Task: estimate the DFT-r2SCAN result for a Ga atom (bonded to 6 O; 4.00 Å from the defect) at an O vacancy holding one H (charge -1; as H on metal; the missing O was bonded to 3 Ga; nearest metals Ga at 1.7 Å, Ga at 1.7 Å, Ga at 2.0 Å, Ga at 3.3 Å and Ga at 3.3 Å) in Ga₂O₃ (amorphous) (remark: not checked against measurements; a learned potential made the glass; metals trap two of the electrons; without the cell's charged background, about 0.2 eV higher per unit of positive charge; with the core hole its sign may differ).
Answer: initial-state Ga 1s core-level binding energy shift relative to the Ga average in the defect-free film 0.04 eV and ΔE_B(Ga 1s, initial state) with respect to the same site in the defect-free cell -0.05 eV

Q: What does DFT-r2SCAN give for a Ga atom (neighbours O at 1.85, 1.86 and 1.97 Å; H at 1.52 Å; nearest metal Ga at 2.99 Å; 1.52 Å from the defect) at interstitial H (charge -1; as H on metal; nearest metals Ga at 1.5 Å, Ga at 2.6 Å, Ga at 2.7 Å, In at 2.8 Å and Ga at 3.1 Å) in amorphous ternary oxide containing indium and gallium in a mole ratio of 1 to 5 (remark: not checked against measurements; a learned potential made the glass; usually not the lowest form at this charge; includes a lasting rearrangement of the glass; without the cell's charged background, about 0.2 eV higher per unit of positive charge; with the core hole its sign may differ)?
A: The initial-state Ga 1s core-level binding energy shift relative to the Ga average in the defect-free film is -0.20 eV and the ΔE_B(Ga 1s, initial state) with respect to the same site in the defect-free cell is -0.34 eV.